Calculated properties

| crystal | symmetry | case | functional | result |
|---|---|---|---|---|
| Ca2Mg2Pd | #139 | - | r2SCAN | density 3.08 g/cm³; energy above competing phases 98 meV/atom; cohesive energy 2.64 eV/atom; states at Fermi level 0.51 per eV per atom |
| BiLi3S3 | #31 | - | r2SCAN+rVV10 | density 3.92 g/cm³; energy above competing phases 43 meV/atom; cohesive energy 3.48 eV/atom |
| BiK5O4W | #5 | ISPIN = 1 | r2SCAN | volume 26.5 Å³/atom |
| Ag2CuSe4Ta | #111 | - | PBE | computed least direct gap 2.09 eV |
| MoNb2Os | #225 | - | r2SCAN | net magnetic moment 0.00 μB/atom |
| BrNa3S | #161 | - | PBEsol | volume 27.1 Å³/atom |
| F6InRb2Sc | #225 | - | r2SCAN with spin-orbit coupling | spin splitting at the valence edge in r2SCAN 0.000 meV; Rashba coefficient of the valence edge in r2SCAN 0.00 eV Å; spin splitting at the conduction edge in r2SCAN 0.000 meV; Rashba coefficient of the conduction edge in r2SCAN 0.00 eV Å; valley splitting of the valence edge in r2SCAN 0.000 meV |
| BaCuScTe3 | #63 | - | r2SCAN+rVV10 | lowest optical vibration at Γ 45 cm⁻¹; highest vibration at Γ, with the longitudinal shift 229 cm⁻¹ |
| Ag2CdZn | #123 | wavelength: 633, thickness: 10 | r2SCAN | least plasma energy over polarisations 8.18 eV; reflectance at 633 nm 71 %; plasmonic quality −ε1/ε2 at 633 nm 1.05; lightness L* 85; redness a* 3; yellowness b* 2 |
| BSi2Tc3Zr3 | #189 | - | r2SCAN | net magnetic moment 0.00 μB/atom |
| CuSbSr | #194 | - | r2SCAN+rVV10 | volume 25.7 Å³/atom |
| CaLu2Po4 | #74 | - | r2SCAN+rVV10 | density 8.30 g/cm³; energy above competing phases 18 meV/atom; cohesive energy 4.33 eV/atom |